First-principles data

tetragonal InTe (I4/mcm) (+2.4% uniaxial strain along [001], other dimensions held) was studied in r²SCAN, where its E_onset (α = 10 μm⁻¹) equals 1.875 eV, its reflectivity at 589 nm equals 41.13 %, its refractive index at 589 nm equals 4.468, its k (589 nm) equals 0.679, its refractive index at 193 nm equals 1.037 and its k (193 nm) equals 2.129.

Within WC, potassium metaniobate (Pm-3m, #221) (+3% uniaxial deformation along [001]) is found to have an E_onset (α = 10 μm⁻¹) of 2.339 eV, a reflectivity at 589 nm of 26.90 %, a refractive index at 589 nm of 3.154, a k (589 nm) of 0.055, a refractive index at 193 nm of 1.720 and a k (193 nm) of 0.550. In the lab, unstrained KNbO3 (Amm2) shows a refractive index of 2.33 (at 633 nm).

ruthenium tetraoxide (C2/c, #15) (P = 1.5 GPa) was studied in rev-vdW-DF2, where its E_onset (α = 10 μm⁻¹) equals 2.466 eV, its reflectivity at 589 nm equals 28.83 %, its refractive index at 589 nm equals 3.319, its k (589 nm) equals 0.003, its refractive index at 193 nm equals 1.806 and its k (193 nm) equals 0.977.

chalcopyrite copper aluminium disulphide ((110) in-plane biaxial strain of +2%, no out-of-plane cell relaxation) was studied in HSE06, where its E_onset (α = 10 μm⁻¹) equals 4.086 eV, its reflectivity at 589 nm equals 17.68 %, its refractive index at 589 nm equals 2.451, its k (589 nm) equals 0.000, its refractive index at 193 nm equals 2.376 and its k (193 nm) equals 0.892. As measured, unstrained CuAlS2 (chalcopyrite, I-42d) has a refractive index of 2.4.

Rb2Au6SnPb (R3m) was studied in LAK (remark: doubtful: so small a gap may close between the k-points), where its E_onset (α = 10 μm⁻¹) equals 0.732 eV, its reflectivity at 589 nm equals 44.67 %, its refractive index at 589 nm equals 2.682, its k (589 nm) equals 2.415, its refractive index at 193 nm equals 1.027 and its k (193 nm) equals 1.390.

Within HSE06, BeCaO2 (I-42d, #122) (biaxially strained by +1% in the (001) plane) is found to have an E_onset (α = 10 μm⁻¹) of 7.415 eV, a reflectivity at 589 nm of 7.859 %, a refractive index at 589 nm of 1.779, a k (589 nm) of 0.000, a refractive index at 193 nm of 2.075 and a k (193 nm) of 0.000.

Within PBEsol, Cu2SO3 (P21/c) (-1.6% biaxial strain in the (010) plane) is found to have an E_onset (α = 10 μm⁻¹) of 2.137 eV, a reflectivity at 589 nm of 25.05 %, a refractive index at 589 nm of 2.932, a k (589 nm) of 0.432, a refractive index at 193 nm of 1.878 and a k (193 nm) of 0.856.

Within PBEsol, ordered Li4Sn0.5Ge0.5O4 (Amm2, #38) (strained +3% in shear between [010] and [001]) is found to have an E_onset (α = 10 μm⁻¹) of 3.922 eV, a reflectivity at 589 nm of 9.556 %, a refractive index at 589 nm of 1.895, a k (589 nm) of 0.000, a refractive index at 193 nm of 2.142 and a k (193 nm) of 0.493.